1. cubic Nb12Ge3Sb (Fm-3): r²SCAN atomic volume 17 A^3/atom
2. cubic CsKS (F-43m): r2SCAN+rVV10 atomic volume 35 A^3/atom
3. rhombohedral ScSbO3 (R-3): HSE atomic volume 19 A^3/atom
4. monoclinic Cu5HgSn2Te4Se4 (P2): r²SCAN atomic volume 26 A^3/atom